Within DFT-HSE06, Au3Cu intermetallic (Pmmn) (remark: doubtful: the k-mesh, or the interpolation on it, may be too coarse) is found to have an electronic density of states near the Fermi level (within about 0.2 eV) of 0.251 states/eV per atom.

In experiments on Ca2MnO4 (I4/mmm), the ordered moment is 2 μB (tetragonal, for Mn, 4.2 K). Within DFT-PBEsol, the calcium manganese oxide Ca2MnO4 (I4/mmm) (remark: not the ground state) is found to have an electronic density of states near the Fermi level (within about 0.2 eV) of 0.210 states/eV per atom, a near-EF spin polarization of 99.19 % and a largest local magnetic moment (spin contribution) of 2.281 μB.

NiTeBr (C2/m) was studied in rev-vdW-DF2, where its electronic density of states near the Fermi level (within about 0.2 eV) equals 0.821 states/eV per atom.

Within DFT-HSE06, In6Rh2Pt intermetallic (P-3m1) is found to have an electronic density of states near the Fermi level (within about 0.2 eV) of 0.394 states/eV per atom.

VNbFe4 intermetallic (F-43m) (in the unit cell of VReFe4) was studied in DFT-r2SCAN (remark: doubtful: the cells may be in different spin or electronic states, so their differences needn't come from the stated change), where its electronic density of states near the Fermi level (within about 0.2 eV) equals 0.859 states/eV per atom, its near-EF spin polarization equals 43.92 %, its isotropic shear modulus μ (Hill approximation) equals 109.1 GPa, its Hill Young's modulus EH equals 275.3 GPa, its elastic stiffness c11 equals 318.1 GPa and its elastic stiffness c12 equals 129.9 GPa.

Zr7Mo intermetallic (P4/mmm) was studied in DFT-r2SCAN, where its electronic density of states near the Fermi level (within about 0.2 eV) equals 1.480 states/eV per atom.

Within DFT-HSE06, the iridium copper oxide IrCuO4 (Cmmm) (remark: doubtful: the run may have ended in a false, metastable or unconverged electronic or spin state) is found to have an electronic density of states near the Fermi level (within about 0.2 eV) of 0.170 states/eV per atom, a near-EF spin polarization of 7.57 % and a largest local magnetic moment (spin contribution) of 0.818 μB.

Within LDA (VWN), Sc2STe2 (R-3m) is found to have an electronic density of states near the Fermi level (within about 0.2 eV) of 0.134 states/eV per atom.

the chromium nickel gold nitride CrNi2AuN (P4/mmm) was studied in PBEsol+SOC (remark: not the ground state), where its electronic density of states near the Fermi level (within about 0.2 eV) equals 0.681 states/eV per atom, its largest local magnetic moment (spin contribution) equals 2.154 μB and its maximum absolute local orbital moment equals 0.024 μB.

Within DFT-PBEsol, the hafnium gallium nitride Hf2GaN (R-3m) (-0.5% strain applied along the [11-20] axis) is found to have an electronic density of states near the Fermi level (within about 0.2 eV) of 0.346 states/eV per atom, a mean magnitude of the group velocity on the Fermi surface of 5.171 10⁵ m/s, an energy difference ΔE with respect to the unstrained lattice of 0.300 meV/atom and a uniaxial stress (tension positive) of -1.216 GPa.

Within DFT-r2SCAN, TiTa4Fe5 intermetallic (P4/mmm) (+2.4% biaxial strain in (001), no Poisson relaxation) (remark: doubtful) is found to have an electronic density of states near the Fermi level (within about 0.2 eV) of 0.643 states/eV per atom, a near-EF spin polarization of 45.45 % and a largest local magnetic moment (spin contribution) of 1.617 μB.

1T-NbS2 (+2% strain applied along the [11-20] axis) was studied in LDA (VWN), where its electronic density of states near the Fermi level (within about 0.2 eV) equals 0.634 states/eV per atom and its mean magnitude of the group velocity on the Fermi surface equals 4.314 10⁵ m/s.

RhCu2Al4 intermetallic (Cmmm) (ε_biax = -1% in the (001) plane) was studied in DFT (LDA), where its electronic density of states near the Fermi level (within about 0.2 eV) equals 0.243 states/eV per atom.

Sr4O3 (R-3m) (at 4 GPa) was studied in rev-vdW-DF2, where its electronic density of states near the Fermi level (within about 0.2 eV) equals 0.334 states/eV per atom.

Within DFT-PBEsol, the zirconium titanium tungsten nitride Zr2TiWN4 (C2/m) (-1.5% biaxial strain in (100), no Poisson relaxation) is found to have an electronic density of states near the Fermi level (within about 0.2 eV) of 0.338 states/eV per atom, an energy difference ΔE with respect to the unstrained lattice of 10.67 meV/atom and a mean in-plane stress (negative in compression) of -10.73 GPa.

FeCoPd2 intermetallic (P3m1) was studied in DFT-r2SCAN, where its electronic density of states near the Fermi level (within about 0.2 eV) equals 0.872 states/eV per atom, its mean magnitude of the group velocity on the Fermi surface equals 3.297 10⁵ m/s, its near-EF spin polarization equals -65.51 % and its largest local magnetic moment (spin contribution) equals 3.037 μB.